crystal & system & functional & remark & thermodynamic energy threshold E$_{thr}$ at 0 K [eV] \\
\hline
gas-phase dissociative electron attachment e⁻ + SiMe(SiH3) → SiMe⁻ + SiH3 & - & PBE0-D3(BJ)//ωB97X-D3(BJ) & not checked against measurements & 1.62 \\
OH⁻ formation via the gas-phase ion-pair process Lu(OH) + e → OH⁻ + Lu⁺ + e & - & PBE0-D3(BJ)//ωB97X-D3(BJ) & not checked against measurements & 9.81 \\
gas-phase dissociative electron attachment e⁻ + Mo(tBu)Cl5 → MoCl5⁻ + tBu & - & r2SCAN-D4//ωB97X-D3(BJ) & not checked against measurements; the neutral has a lower form & -3.75 \\
dissociative electron attachment to gas-phase MoF yielding F⁻ and Mo & - & ωB97M-V//ωB97X-D3(BJ) & not checked against measurements & 1.52 \\
gas-phase negative ion formation via e⁻ + PH$_{2}$(OH) → PH(OH) + H⁻ & - & CCSD(T)//ωB97X-D3(BJ) & not checked against measurements & 2.53 \\
the gas-phase dissociative ionization e⁻ + SiMeBr → SiBr + CH3⁺ + 2 e⁻ & - & B2GP-PLYP-D3(BJ)//ωB97X-D3(BJ) & not checked against measurements & 12.78 \\
the gas-phase dissociative electron attachment e⁻ + IrI(CO) → Ir(CO)⁻ + I & - & CCSD(T)//ωB97X-D3(BJ) & not checked against measurements; a ground state's spin is unsure & 0.75 \\
gas-phase DEA channel WCl$_{5}$(C$_{2}$H$_{4}$) + e⁻ → WCl$_{5}$⁻ + C$_{2}$H$_{4}$ & - & ωB97M-V//ωB97X-D3(BJ) & not checked against measurements; far from the other functionals & -3.24 \\
ion-pair production in the gas phase (e + CF$_{3}$I → CF$_{2}$I⁺ + F⁻ + e) & - & CCSD(T)//ωB97X-D3(BJ) & not checked against measurements & 9.85 \\
gas-phase dissociative ionization e⁻ + AlH2(OiPr) → AlH2 + OiPr⁺ (rearranged) + 2 e⁻ & - & B2GP-PLYP-D3(BJ)//ωB97X-D3(BJ) & not checked against measurements & 10.64 \\
the gas-phase dissociative electron attachment e⁻ + CF3OCF=CF2 → CF3OCFCF⁻ + F & parent molecule: perfluoro(methyl vinyl ether) & PBE0-D3(BJ)//ωB97X-D3(BJ) & not checked against measurements & 2.95 \\
gas-phase dissociative electron attachment e⁻ + AlEt3 → AlEt2 + C2H5⁻ & - & ωB97M-V//ωB97X-D3(BJ) & not checked against measurements & 3.60 \\
the gas-phase dissociative ionization e⁻ + CH2ClBr → CH2Cl⁺ + Br + 2 e⁻ & - & B2GP-PLYP-D3(BJ)//ωB97X-D3(BJ) & this method's mean absolute error is over its lab check's limit & 11.35 \\
gas-phase negative ion formation via e⁻ + FeH(CO)$_{2}$ → Fe(CO)$_{2}$ + H⁻ & - & B2GP-PLYP-D3(BJ)//ωB97X-D3(BJ) & not checked against measurements; the double hybrid and the other functionals disagree; a ground state's spin is unsure; spin-contaminated & 1.09 \\
gas-phase dissociative electron attachment e⁻ + Zn(NEtMe)2 → Zn(NEtMe)⁻ + NEtMe & - & r2SCAN-D4//ωB97X-D3(BJ) & not checked against measurements & 1.52 \\
e + CrO$_{2}$I$_{2}$ → O + CrOI$_{2}$+ + 2e (dissociative ionization, gas phase) & - & PBE0-D3(BJ)//ωB97X-D3(BJ) & not checked against measurements; the double hybrid and the other functionals disagree; a ground state's spin is unsure & 13.18 \\
gas-phase dissociative electron attachment e⁻ + La(iPr-fmd) → La + iPr-fmd⁻ & iPr-fmd: N,N'-diisopropylformamidinato & PBE0-D3(BJ)//ωB97X-D3(BJ) & not checked against measurements; a ground state's spin is unsure; an atom's spin-orbit lowering may be too small & 2.39 \\
the gas-phase dissociative ionization e⁻ + GaHCl2 → GaCl2⁺ + H + 2 e⁻ & - & r2SCAN-D4//ωB97X-D3(BJ) & not checked against measurements & 11.44 \\
gas-phase dissociative ionization e⁻ + AlH(NEtMe) → Al(NEtMe) + H⁺ + 2 e⁻ & - & CCSD(T)//ωB97X-D3(BJ) & not checked against measurements & 15.35 \\
gas-phase ion-pair formation e⁻ + SnMe3(OAc) → SnMe2(OAc)⁺ + CH3⁻ + e⁻ & - & PBE0-D3(BJ)//ωB97X-D3(BJ) & not checked against measurements & 8.79 \\
gas-phase dissociative ionization e⁻ + ZnMe(NCO) → ZnMe + NCO⁺ + 2 e⁻ & - & ωB97M-V//ωB97X-D3(BJ) & not checked against measurements & 16.27 \\
gas-phase negative ion formation via e⁻ + ZrBr$_{4}$ → ZrBr$_{3}$ + Br⁻ & - & CCSD(T)//ωB97X-D3(BJ) & not checked against measurements & 0.93 \\
gas-phase dissociative ionization e⁻ + SiH3Me → SiH3 + CH3⁺ + 2 e⁻ & - & CCSD(T)//ωB97X-D3(BJ) & not checked against measurements & 13.54 \\
gas-phase dissociative ionization e⁻ + BH(NMe2) → BH⁺ + NMe2 + 2 e⁻ & - & CCSD(T)//ωB97X-D3(BJ) & not checked against measurements & 14.33 \\
ion-pair production in the gas phase (e + Sn(O)H → SnH⁺ + O⁻ + e) & - & B2GP-PLYP-D3(BJ)//ωB97X-D3(BJ) & not checked against measurements & 9.31 \\
gas-phase CN⁺ production via e⁻ + CH$_{2}$CN → CN⁺ + CH$_{2}$ + 2e⁻ & parent molecule: cyanomethyl radical & r2SCAN-D4//ωB97X-D3(BJ) & not checked against measurements & 19.81 \\
gas-phase ion-pair formation e⁻ + ZnCl(OMe) → Zn(OMe)⁺ + Cl⁻ + e⁻ & - & CCSD(T)//ωB97X-D3(BJ) & not checked against measurements & 9.34 \\
the gas-phase ion-pair formation e⁻ + SnHCl3 → SnCl3⁺ + H⁻ + e⁻ & - & B2GP-PLYP-D3(BJ)//ωB97X-D3(BJ) & not checked against measurements & 11.01 \\
gas-phase dissociative electron attachment e⁻ + GeMe3(NH2) → GeMe3 + NH2⁻ & - & PBE0-D3(BJ)//ωB97X-D3(BJ) & not checked against measurements & 3.12 \\
gas-phase dissociative electron attachment e⁻ + CuCl(SMe2) → Cu(SMe2)⁻ (as loosely held pieces) + Cl & - & B2GP-PLYP-D3(BJ)//ωB97X-D3(BJ) & not checked against measurements; a ground state's spin is unsure & 4.21 \\
gas-phase dissociative ionization e⁻ + MoO2Cl(NEt2) → MoO2Cl⁺ + NEt2 + 2 e⁻ & - & PBE0-D3(BJ)//ωB97X-D3(BJ) & not checked against measurements & 12.97 \\
gas-phase dissociative electron attachment e⁻ + tBuCHO → (CH3)2CCHO⁻ + CH3 & parent molecule: 2,2-dimethylpropanal & B2GP-PLYP-D3(BJ)//ωB97X-D3(BJ) & not checked against measurements & 1.69 \\